Computed values

La3Y2LuSb3P3 (space group Cm) / r2SCAN+rVV10 / density of states within about 0.4 eV of the Fermi energy 0.148 states/eV per atom
cobalt digermanide (space group Cmce, no. 64), +5.4% shear, axes [001] and [100] / r2SCAN meta-GGA / density of states within about 0.4 eV of the Fermi energy 0.404 states/eV per atom / strain-induced change in total energy 9.252 meV/atom / stress in shear 3.875 GPa